Hf$_2$Pt$_2$Cu$_2$InAl in P-4m2, tetragonal was studied in DFT (r2SCAN), where its imaginary part of the dielectric constant due to interband transitions at 3 eV equals 14 and its imaginary part of the dielectric constant due to interband transitions at 5 eV equals 13.
Sc$_2$Fe$_2$In in C2/m, monoclinic was studied in DFT (r2SCAN), where its ħω_p (intraband, unscreened) equals 2.22 eV, its minimum unscreened plasma energy over polarizations equals 1.91 eV, its lowest plasmon energy equals 13.43 eV, its total solar absorptance of an opaque surface equals 46 %, its fraction of daylight transmitted by a 10-nm-thick film equals 26 % and its hyperbolic spectral bandwidth Δ(ħω) equals 0.00 eV.
Within DFT (r2SCAN), Y$_3$Rh$_2$B$_2$N$_3$ in I4/mmm, tetragonal is found to have a mean atomic volume of 13 Å³ per atom.
Sc$_7$Sb in Fm-3m, cubic was studied in DFT (r2SCAN), where its incompressibility equals 61 GPa.
Within DFT (r2SCAN), MgAg$_6$Al$_5$ in Cmmm, orthorhombic is found to have a 11 component of the elastic stiffness tensor in Voigt notation of 139 GPa, a 12 component of the elastic stiffness tensor in Voigt notation of 70.1 GPa, a 13 component of the elastic stiffness tensor in Voigt notation of 84.6 GPa, a 22 component of the elastic stiffness tensor in Voigt notation of 138 GPa, a 23 component of the elastic stiffness tensor in Voigt notation of 84.0 GPa and a 33 component of the elastic stiffness tensor in Voigt notation of 101 GPa.
UPtGe in Imm2, orthorhombic was studied in DFT (r2SCAN), where its magnitude of m$_s$(U) with SOC equals 2.09 μ_B.
Within DFT (r2SCAN), Ca$_2$ScRh$_4$Sb$_3$ in P-4m2, tetragonal is found to have an electronic density of states N(E$_F$) with SO coupling of 0.53 per eV per atom.
Rb5ScO4 in Pmmn was studied in DFT (r2SCAN), where its 4p orbital population per Rb atom (occupied states) equals 6.0, its DOS-weighted average of E − E$_{VBM}$ over occupied Rb 4p states equals -10.69 eV, its 3d orbital population per Sc atom (occupied states) equals 1.4, its DOS-weighted average of E − E$_{VBM}$ over occupied Sc 3d states equals -1.01 eV, its 2p orbital population per O atom (occupied states) equals 5.3 and its DOS-weighted average of E − E$_{VBM}$ over occupied O 2p states equals -0.75 eV.
Within DFT (r2SCAN), Mg$_2$IrPt in P4/mmm, tetragonal is found to have a distance between the nearest magnesium and iridium atoms of 2.69 Å and a distance between the nearest magnesium and platinum atoms of 2.69 Å.
Within DFT (r2SCAN), Li$_2$Cu$_3$SbO$_8$ in R-3, rhombohedral is found to have a ΔE$_{hull}$ of 35 meV atom⁻¹, a cohesive energy E$_c$ of 4.08 eV per atom, a calculated density of 4.95 g/cm³ and a formation energy E$_f$ calculated with spin–orbit coupling (SOC) of -1.213 eV per atom.
Na$_3$La$_2$TmTe$_6$ in C2/m, monoclinic was studied in r2SCAN+rVV10 shifted to the HSE06 gap, where its static refractive index n(0) equals 2.59, its high-frequency dielectric constant ε$_∞$ equals 6.68, its refractive index at a wavelength of 589 nm equals 2.91, its static electronic birefringence equals 0.152, its 589 nm birefringence equals 0.254 and its E$_{onset}$ (direct absorption, α = 1/μm) equals 2.75 eV.
Within DFT (r2SCAN), Sc$_2$Ti$_4$Al$_3$N$_3$ in C2/c, monoclinic is found to have an incompressibility of 144 GPa.